compound & space group & case & method & remark & result \\
\hline
Y$_3$Pd$_2$ & R-3 & DFT-r2SCAN optimised crystal structure & r²SCAN + spin-orbit coupling + Boltzmann transport with a constant mean free path & not checked against measurements; a lower, magnetic state may exist & transverse orbital magnetoresistance Δρ/ρ (averaged over three axes, with field times mean free path at 100 T nm) 4.5 %; transverse orbital magnetoresistance Δρ/ρ (averaged over three axes, with field times mean free path at 1000 T nm) 100 %; longitudinal orbital magnetoresistance Δρ/ρ (averaged over three axes, with field times mean free path at 100 T nm) 2.6 %; longitudinal orbital magnetoresistance Δρ/ρ (averaged over three axes, with field times mean free path at 1000 T nm) 46 % \\
SiH$_2$CH$_3$* on Si-terminated TiSi(210) (cell axes b < c < a) & - & - & rev-vdW-DF2 & - & shortest bond from adsorbate Si to surface Si 2.34 Å; shortest bond from adsorbate Si to surface Ti 2.63 Å; shortest bond from adsorbate H to surface Ti 1.93 Å; C-H bond length within the adsorbate 1.10 Å; C-Si bond length within the adsorbate 1.88 Å; longest Si-H bond length within the adsorbate 1.59 Å \\
clean TiSi$_2$(001) with the C54 structure & - & reaction MoO2Cl2 → MoOCl* + O* + Cl* (in which further bonds part too), slab cell with a surface area of 1.57 nm² & rev-vdW-DF2//r²SCAN+rVV10 & r2SCAN+rVV10 missed its lab check on barriers; a lower path may exist; other bonds change too; the slab has a lower form & activation barrier (from the adsorbed state) 0.30 eV; transition-state energy (relative to the separated reactants) -4.89 eV \\
TiN & Fm-3m & [011] step on the (100) surface, mean over 5-coordinate N atoms (2.53 Å bond cutoff), (5 -1 1) vicinal model, 7.4 Å terrace width, non-reconstructed one-layer step, energetically preferred edge termination in PBEsol halfway between the chemical potential limits, 3-coordinate N as its lowest-coordinated atom, nitrogen surplus of 0.5 atoms per edge repeat referenced to crystal and terraces & DFT (PBEsol) & - & outward displacement from the bulk site (normal to the vicinal surface) 0.01 Å; mean change in its bond lengths from the bulk -0.2 % \\
YSi & Cmcm & interstitial N atom & r2SCAN meta-GGA & not checked against measurements & formation energy relative to that of N's most stable site (extreme Y-rich limit, where a native defect costs no energy) 0.61 eV; formation energy relative to that of N's most stable site (extreme Si-rich limit, where a native defect costs no energy) 0.00 eV; formation energy relative to that of N's most stable site (chemical potentials midway between their two extremes) 0.00 eV \\
slab model of the orthorhombic Pca21 ZrO$_2$ (010) surface (free-standing, 4 cation layers) & - & polar c axis, bare surfaces & one-shot HSE06 on r²SCAN+rVV10 orbitals and geometries & not checked against measurements & surface energy (mean of both faces) 1.7 J/m2; energy relative to the bulk monoclinic (P21/c) phase 785.4 meV per cation; energy of the crystal that it was cut from relative to the bulk monoclinic (P21/c) phase 62.4 meV per cation \\
RuAl & Pm-3m & randomly distributed Al vacancies, Al-site fraction 12%, overall site fraction 6.1/100 & DFT (PBEsol) & run without spin, though such a defect may be magnetic & density of states at the Fermi level 0.87 states/(eV atom) \\
rock-salt MgO with 2 Be for Mg in 16 formula units & - & one quasi-random cell, stress-free, space group Cm, pseudocubic axes a ≤ b ≤ c, single domain at 0 K and fixed strain & r²SCAN+rVV10 with PBEsol's Born charges and ε∞ & this method missed its lab check; r2SCAN+rVV10 misses the rise in permittivity seen in real (Be,Mg)O films & mean static permittivity 9.70; static permittivity along a 9.44; static permittivity along b 9.44; static permittivity along c 10.2 \\
wurtzite-type AlN with zinc substituted on 12.5% and silicon on 12.5% of the cation sites & - & zero stress, one Al$_{36}$Zn$_6$Si$_6$N$_{48}$ special quasirandom structure (SQS), single-domain & r2SCAN meta-GGA & not checked against measurements & elastic constant C11 388 GPa; elastic constant C12 135 GPa; elastic constant C13 104 GPa; elastic constant C33 381 GPa; elastic constant C44 113 GPa \\
InGaZnO$_4$ & P2/m & complex formed by an O interstitial and substitutional Hf on the In site, Ga and Zn ordered in rows, charge 0, spin 1/2, on the In site with 6 O at a mean 2.19 Å, about Cs symmetry, nucleus: In with 6 O at 2.13 to 2.28 Å, 3.04 Å from the atom with the most spin, mean of 2 alike & HSE06 hybrid DFT & this charge is never the stable one & quadrupole coupling eQVzz/h of ¹¹⁵In -194 MHz; field-gradient asymmetry η 0.84; net spin on the atom (in its Voronoi cell) -0.001 electrons; net p spin on the atom (in its PAW sphere) -0.001 electrons \\
monoclinic HfO$_2$ & - & complex formed by an interstitial N atom and substitutional F on the O site, charge +1, spin 1/2, on the O site with 3 Hf at a mean 2.08 Å, about C1 symmetry, nucleus: O with 4 Hf at 2.13 to 2.27 Å, 2.77 Å from the atom with the most spin & DD-PBE0 on HSE06 geometries & this charge is never the stable one & isotropic ¹⁷O hyperfine coupling a -14.1 MHz; axial ¹⁷O hyperfine coupling b (A∥ = a + 2b) -4.61 MHz; quadrupole coupling eQVzz/h of ¹⁷O -0.86 MHz; net spin on the atom (in its Voronoi cell) 0.028 electrons \\
CH$_3$NH* → CH$_3$* + NH* on Si-terminated NiSi$_2$(111) & - & - & optB88-vdW//rev-vdW-DF2 & not checked against measurements & reaction energy (each species adsorbed separately) 0.03 eV \\
surface step CH$_3$C(O)CHCCH$_2$* + O* → CH$_3$C(O)CHCCH* + OH* on the (321) face of molybdenum & - & - & harmonic transition-state theory on r²SCAN+rVV10//rev-vdW-DF2 & the same calculation in rev-vdW-DF2 missed its lab check on barriers & log10 of the forward rate constant in s⁻¹ (200 °C, per site at unit coverages) 1.3; log10 of the forward rate constant in s⁻¹ (300 °C, per site at unit coverages) 3.4; log10 of the forward rate constant in s⁻¹ (400 °C, per site at unit coverages) 4.9; log10 of the backward rate constant in s⁻¹ (300 °C, per site at unit coverages) 2.0 \\
GaAs (F-43m) with N on 6.25% of the As sites (1.4×10²¹ cm⁻³) & - & periodic array of neutral dopants, at the undoped r2SCAN lattice, no spin-orbit coupling & LAK on r²SCAN geometries & not checked against measurements & shift on doping of the lowest level into which the conduction band edge splits -0.816 eV; spectral weight of the lowest level into which the conduction band edge splits 69 %; shift on doping of the second-lowest level into which the conduction band edge splits 0.823 eV; spectral weight of the second-lowest level into which the conduction band edge splits 12 %; shift on doping of the third-lowest level into which the conduction band edge splits 1.369 eV; spectral weight of the third-lowest level into which the conduction band edge splits 14 % \\
gas-phase reaction Hf(CH3)2Cp2 + SiF(OH)(OSiH3)2 → Hf(OSiF(OSiH3)2)(CH3)Cp2 + CH4 & - & second reactant: a molecular model of a silanol beside a fluoride; surface modeled: silica & PW6B95-D3(BJ)//ωB97X-D3(BJ) & not checked against measurements & activation enthalpy at 298 K (from separated reactants, singlet path) -7.8 kJ/mol \\
methylated a-SiO$_2$ (SiOCH model) with 2.8 Si-CH$_3$ and 1.4 OH per nm² & - & full inhibitor layer of (tert-butyl)(dimethylamino)dimethylsilane (bound by SiMe2(tBu)(NMe2) + H* → SiC6H15* + C2H7N), 1.45 nm² periodic slab, molecular surface concentration 0.7 nm⁻² & r²SCAN+rVV10 & one more molecule would fit; one patch of a glass that a learned potential made; the slab may have a lower form & highest occupied level of the slab (relative to vacuum) -6.31 eV; lowest unoccupied level of the slab (relative to vacuum) -1.22 eV \\
amorphous oxide with a metal composition of In:Ga:Zn = 4:1:1 & - & In atom (bonded to 6 O; 3.92 Å from the defect) at an O vacancy (charge 0; the missing O was bonded to 4 In; nearest metals In at 1.6 Å, In at 2.0 Å, In at 2.2 Å, In at 2.6 Å and Ga at 3.7 Å) & LAK on r²SCAN geometries & such values missed their lab check, which had only other elements; a learned potential made the glass; it may ionize in a larger cell & quadrupole coupling C_Q of ¹¹⁵In 261 MHz \\
beta-Si3N4 & P63/m & interstitial Ta & DD-RSH-CAM & a lower state may be missing; this method missed its lab check on levels & emission width at 300 K (hole capture at charge +1) 0.58 eV \\
bare tungsten(110) & - & reaction HfCp(NMe2)3 → Hf(C5H5)(NMe2)2* + NMe2* (HfCp(NMe2)3 = (cyclopentadienyl)tris(dimethylamido)hafnium) at a full inhibitor layer of 2,2,6,6-tetramethyl-3,5-heptanedione (enol) (bound by Hthd → C11H19O2* + ½ H2; 1.3 per nm²), slab cell with a surface area of 1.48 nm² & optB88-vdW//r²SCAN+rVV10 & not checked against measurements; from a constrained structure, not a true saddle; the inhibitors move aside, over an unknown barrier & transition-state energy (relative to the separated reactants) 2.54 eV; activation barrier (from the adsorbed state) 3.47 eV; shift of the transition-state energy by the inhibitor (inhibited less uninhibited surface, each at its best site) 4.77 eV \\
bare ruthenium(0001) & - & (cyclopentadienyl)tris(dimethylamido)hafnium adsorbed on a full inhibitor layer of butanal (bound by butanal → C4H7O* + ½ H2; 3.8 per nm²), less one molecule per cell,, slab cell with a surface area of 1.57 nm² & optB88-vdW//r²SCAN+rVV10 & not checked against measurements; the inhibitors move aside, over an unknown barrier & molecular adsorption energy (negative if bound) -1.14 eV \\
cleavage of the Ta(OH)–F bond in gas-phase TaF(OH) & - & - & B2GP-PLYP-D3(BJ)//ωB97X-D3(BJ) & not checked against measurements; a ground state's spin is unsure; spin-contaminated & bond dissociation energy at 0 K 6.75 eV \\
Hf adatom on freestanding monolayer 1T-SnS$_2$ & - & - & HSE06 hybrid DFT & the same atoms are lower as another defect; such sites, shapes and spins missed their lab check & net spin moment (charge -1) 1 μB; distance from the Hf atom to its nearest neighbour, S (charge -1) 2.43 Å; height of the Hf atom above the sheet's outer atomic plane (charge -1) 0.09 Å; Bader charge of the Hf atom (charge -1) 1.87 e; net spin moment (charge -2) 0.0 μB; distance from the Hf atom to its nearest neighbour, S (charge -2) 2.40 Å \\
O-deficient orthorhombic Pca2_1 HfO$_2$ with uncompensated vacancies on 1.56% of the O sites & - & epitaxially constrained to the polar phase's +2% biaxially strained (001) plane, in its own most stable orientation, Hf$_{32}$O$_{63}$ cell & r²SCAN+rVV10 & not checked against measurements & shortest edge of the pseudocubic cell 4.955 Å; middle edge of the pseudocubic cell 5.117 Å; longest edge of the pseudocubic cell 5.334 Å \\
F-covered bixbyite In$_2$O$_3$(111) with 3.4 F atoms per nm² & - & ligand transfer F* + SiCl2(CH3)2 → Cl* + SiFCl(CH3)2, which hands Cl to a top In atom (originally bonded to 3 O and 3 F), A = 1.78 nm² per surface cell & HSE06-D3(BJ)//r²SCAN+rVV10 & not checked against measurements & adsorption energy before reaction (negative if bound) -0.56 eV; reaction energy (from the separated reactants to the separated products) -0.95 eV; reaction energy (from the separated reactants to the adsorbed products, before desorption) -1.45 eV; desorption energy of the gaseous product 0.51 eV \\
gas-phase reaction S(NEt2)2 → S(NEt2) + NEt2 & - & - & r²SCAN-D4//PBE0-D3(BJ) & not checked against measurements & bond dissociation enthalpy at 298 K 163.8 kJ/mol \\
tetragonal (P42/nmc) HfO2 with Al on 6.25% of the cation sites, Ce on 3.12% of the cation sites and compensating vacancies on 1.56% of the O sites & - & stress-free, one quasi-random Hf29Al2CeO63 cell & HSE06 hybrid DFT & not checked against measurements; the tetragonal cell is distorted, and is tetragonal only on average & calculated band gap (counting any defect levels) 4.1 eV \\
stack of MoS2, WS2 and WS2 (bottom to top) in AbA CaC BcB stacking & - & stacking notation starts at the bottom, capitals mark anions, common in-plane lattice imposed on the layers & r²SCAN+rVV10 & not checked against measurements & calculated band gap 1.1 eV \\
gaseous SnH2(NH2) & - & name: amidodihydridotin & r²SCAN-D4//ωB97X-D3(BJ) & not checked against measurements & vertical ionization energy 7.78 eV; adiabatic ionization energy 7.05 eV; vertical electron affinity 0.97 eV; adiabatic electron affinity 1.69 eV; anion vertical detachment energy 2.31 eV \\
interstitial oxygen in amorphous indium zinc oxide (In:Zn = 1:1) & - & peroxo site, q = 0 geometry: d(O–Zn) = 2.02 Å, d(O–In) = 2.24 Å, d(O′–In) = 2.19 and 2.32 Å, E$_F$ = E$_C$, vs. ½O$_2$ & r2SCAN meta-GGA & a learned potential made the glass; not checked against measurements, and a related check on crystals missed; a single hole may be bound too weakly; one site in one model; includes a lasting rearrangement of the glass & formation energy (charge -1) 0.30 eV \\
a 5-atom Cu cluster on bare Si0.5Ge0.5(100), with buckled dimers (p(2×2)) & - & lowest form found, unreacted with the surface & r²SCAN+rVV10 & this method missed its lab check; an atom lies within the surface; rests on an intact structure that is metastable against reacting with the surface & binding energy per atom against isolated adatoms (positive if bound) 0.44 eV; energy to detach one atom as an isolated adatom 0.50 eV; energy per atom relative to the bulk metal 0.62 eV; binding energy per atom against free atoms (positive if bound) 3.52 eV; energy to split into adsorbed clusters of 3 and 2 atoms 0.54 eV \\
the gas-phase ion-pair formation e⁻ + NbOCl3 → NbOCl2⁺ + Cl⁻ + e⁻ & - & - & r²SCAN-D4//ωB97X-D3(BJ) & not checked against measurements & thermochemical threshold energy at 0 K 9.57 eV \\
(111) face of bare copper & - & ordered monolayer of the phosphonic acid C12H24F3O3P (R-PO(OH)2 → RPO3H* + ½ H2, R = 12,12,12-trifluorododecyl) & rev-vdW-DF2 & not checked against measurements; a small difference, which magnifies errors & reaction energy per added molecule (on going from 3.04 to 3.64 per nm², negative if favourable) -2.5 eV; reaction energy per added molecule (on going from 3.64 to 4.55 per nm², negative if favourable) -2.3 eV \\